First-principles data

Q: What does r2SCAN+U give for YMnO3 (space group P21/m)?
A: The electron mass (along b) is 0.39 m_e and the electron mass (at 3° from c) is 15 m_e.

Q: What does r2SCAN+U give for manganic oxide (Mn$_{2}$O$_{3}$) (space group P$\bar{1}$)?
A: The electron mass (at 12° from b) is 0.90 m_e, the electron mass (at 15° from [111]) is 1.3 m_e and the electron mass (at 14° from [10−1]) is 3.5 m_e.

Q: What does r²SCAN give for YSc$_{2}$AlS$_{6}$ (space group R3)?
A: The electron mass (in the ab plane) is 1.0 m_e and the electron mass (along c) is 2.1 m_e.

Q: What does r2SCAN+rVV10 give for C7H6ClN5Zn (space group P21/c)?
A: The electron mass (at 18° from the normal to the bc plane) is 12 m_e, the electron mass (along b) is 20 m_e and the electron mass (at 18° from c) is 20 m_e.